Task: estimate the r2SCAN+U result for CoK2F6 (space group Fm-3m, No. 225).
Answer: mean atoms-in-molecules (AIM) charge on K 0.91 e, mean atoms-in-molecules (AIM) charge on Co 1.98 e and mean atoms-in-molecules (AIM) charge on F -0.63 e

Q: What does DFT-r2SCAN give for Sn3Mg2Sc (space group Cmmm, No. 65)?
A: The mean atoms-in-molecules (AIM) charge on Sc is 1.38 e, the mean atoms-in-molecules (AIM) charge on Mg is 1.48 e and the mean atoms-in-molecules (AIM) charge on Sn is -1.44 e.

Task: estimate the DFT-r2SCAN result for Au6PdMg2 (space group C2/m, No. 12).
Answer: mean atoms-in-molecules (AIM) charge on Mg 1.64 e, mean atoms-in-molecules (AIM) charge on Pd -0.40 e and mean atoms-in-molecules (AIM) charge on Au -0.48 e

Q: What does r2SCAN+U give for CrLuSr2O6 (space group C2/m, No. 12)?
A: The mean atoms-in-molecules (AIM) charge on Sr is 1.62 e, the mean atoms-in-molecules (AIM) charge on Lu is 2.15 e, the mean atoms-in-molecules (AIM) charge on Cr is 2.24 e and the mean atoms-in-molecules (AIM) charge on O is -1.27 e.

Task: estimate the DFT-r2SCAN result for ZnCu3Ge (space group P-1, No. 2).
Answer: mean atoms-in-molecules (AIM) charge on Cu -0.05 e, mean atoms-in-molecules (AIM) charge on Zn 0.26 e and mean atoms-in-molecules (AIM) charge on Ge -0.10 e

Task: estimate the DFT-r2SCAN result for Ru5Nb2MgB2 (space group P4/mbm, No. 127).
Answer: mean atoms-in-molecules (AIM) charge on Mg 1.57 e, mean atoms-in-molecules (AIM) charge on Nb 1.37 e, mean atoms-in-molecules (AIM) charge on Ru -0.77 e and mean atoms-in-molecules (AIM) charge on B -0.24 e

Task: estimate the DFT-r2SCAN result for AlGaCa3Si2 (space group Imm2, No. 44).
Answer: mean atoms-in-molecules (AIM) charge on Ca 1.37 e, mean atoms-in-molecules (AIM) charge on Ga -1.18 e, mean atoms-in-molecules (AIM) charge on Al 0.99 e and mean atoms-in-molecules (AIM) charge on Si -1.96 e

Q: What does r2SCAN+rVV10 give for RhCrSe4 (space group C2/m, No. 12)?
A: The mean atoms-in-molecules (AIM) charge on Cr is 1.19 e, the mean atoms-in-molecules (AIM) charge on Rh is 0.32 e and the mean atoms-in-molecules (AIM) charge on Se is -0.38 e.

Task: estimate the DFT-r2SCAN result for Ga2Ir3Mn (space group Cmmm, No. 65).
Answer: mean atoms-in-molecules (AIM) charge on Mn 0.99 e, mean atoms-in-molecules (AIM) charge on Ir -0.91 e and mean atoms-in-molecules (AIM) charge on Ga 0.87 e

Q: What does DFT-r2SCAN give for Sn4CuPdBa2 (space group Amm2, No. 38)?
A: The mean atoms-in-molecules (AIM) charge on Ba is 1.25 e, the mean atoms-in-molecules (AIM) charge on Pd is -0.88 e, the mean atoms-in-molecules (AIM) charge on Cu is -0.40 e and the mean atoms-in-molecules (AIM) charge on Sn is -0.31 e.

Q: What does DFT-r2SCAN give for InNi6Ti (space group P4/mmm, No. 123)?
A: The mean atoms-in-molecules (AIM) charge on Ti is 1.46 e, the mean atoms-in-molecules (AIM) charge on Ni is -0.33 e and the mean atoms-in-molecules (AIM) charge on In is 0.54 e.

Q: What does r2SCAN+rVV10 give for EuBa2I6 (space group P-62m, No. 189)?
A: The mean atoms-in-molecules (AIM) charge on Ba is 1.51 e, the mean atoms-in-molecules (AIM) charge on Eu is 1.50 e and the mean atoms-in-molecules (AIM) charge on I is -0.75 e.

Task: estimate the DFT-r2SCAN result for Ir3InTe5 (space group P2/m, No. 10).
Answer: mean atoms-in-molecules (AIM) charge on In 0.70 e, mean atoms-in-molecules (AIM) charge on Ir -0.55 e and mean atoms-in-molecules (AIM) charge on Te 0.19 e

Task: estimate the DFT-r2SCAN result for CrHo2S4 (space group Pca21, No. 29).
Answer: mean atoms-in-molecules (AIM) charge on Ho 1.97 e, mean atoms-in-molecules (AIM) charge on Cr 1.22 e and mean atoms-in-molecules (AIM) charge on S -1.29 e

Q: What does DFT-r2SCAN give for Ca2MgCu3 (space group R-3m)?
A: The mean atoms-in-molecules (AIM) charge on Ca is 1.27 e, the mean atoms-in-molecules (AIM) charge on Mg is 1.18 e and the mean atoms-in-molecules (AIM) charge on Cu is -1.24 e.

Task: estimate the DFT-r2SCAN result for InAgMg (space group I4mm, No. 107).
Answer: mean atoms-in-molecules (AIM) charge on Mg 1.53 e, mean atoms-in-molecules (AIM) charge on Ag -0.92 e and mean atoms-in-molecules (AIM) charge on In -0.60 e